Computed values

At the r2SCAN level, an interstitial H atom near the interface of Al0.5Ga0.5N strained in-plane to GaN(0001) (in the GaN layer, 2.7 Å from its Ga-polar (0001) boundary with Al0.5Ga0.5N (interface 1), +1 state bonded to 1 N, -1 state to 3 Ga) (remark: one site in one model; its depth differs with its charge; the same calculation in HSE06 missed its lab check) shows a transition level above valence band of GaN (+1/-1) of 2.24 eV.